ordered ReTe₁.₅S₀.₅ (P1̄) by r²SCAN+rVV10 → density 9.08 g/cm³, energy above competing phases 38 meV/atom, cohesive energy 4.70 eV/atom
Ca₃CSb (Pm3̄m) by PBE → density 3.41 g/cm³, energy above competing phases 160 meV/atom, cohesive energy 3.64 eV/atom, states at Fermi level 0.68 per eV per atom